{"formula": "Cu2(PO4)F", "sg": "C2/c", "xc": "r²SCAN", "field gradient Vzz (P) [×10²¹ V/m²]": -1.52, "field gradient's asymmetry (P)": 0.75, "field gradient Vzz (F) [×10²¹ V/m²]": 11.0, "field gradient's asymmetry (F)": 0.07}
{"formula": "Sr2Ir4Ge3Sb", "sg": "P-4m2", "case": "Ir-193 Moessbauer spectrometry", "xc": "r²SCAN", "mean isomer shift against Ir metal [mm/s]": -0.03}
{"formula": "ZnBeGe2N4", "sg": "I-4", "xc": "r²SCAN", "quadrupole coupling size (Be) [MHz]": 0.141, "highest NQR line (Be) [MHz]": 0.071, "field gradient Vzz (N) [×10²¹ V/m²]": 3.59, "field gradient's asymmetry (N)": 0.99, "quadrupole coupling size (N) [MHz]": 1.77, "highest NQR line (N) [MHz]": 1.77}
{"formula": "Cs2NpO2Se2", "sg": "C2/m", "xc": "r²SCAN+rVV10", "distance to the next valence band of its spin [eV]": 0.00}
{"formula": "ScSbO3", "sg": "R3m", "xc": "r²SCAN", "distance to the next valence band [eV]": 0.55}
{"formula": "PbSnTe2", "sg": "R-3m", "xc": "r²SCAN+rVV10", "gap slope with pressure [meV/GPa]": -55.2, "calculated gap slope with log volume [eV]": 2.53, "calculated least direct gap slope with log volume [eV]": 2.65, "hydrostatic bulk modulus [GPa]": 45.8}
{"formula": "LaY2ZrN4", "sg": "P2/m", "xc": "r²SCAN", "interband ε2 (3 eV)": 4.4, "interband ε2 (5 eV)": 4.7}
{"formula": "Ag6GaSb", "sg": "P4/mmm", "xc": "r²SCAN", "states at the Fermi level per eV per atom of its element (Ag 4d)": 0.054, "states at the Fermi level per eV per atom of its element (Ga 4s)": 0.12, "states at the Fermi level per eV per atom of its element (Ga 4p)": 0.52, "states at the Fermi level per eV per atom of its element (Sb 5s)": 0.046, "states at the Fermi level per eV per atom of its element (Sb 5p)": 0.61}